According to PET-OMAD-S+D3(BJ) (machine-learned potential), HgTi2Cl4 (C2/m) (at 0.5 GPa) has a lowest zone-centre optic mode frequency (negative when imaginary) of 17.38 cm-1.

According to r2SCAN+D3(BJ), AsSeCl (P3m1) has a lowest zone-centre optic mode frequency (negative when imaginary) of 92.16 cm-1.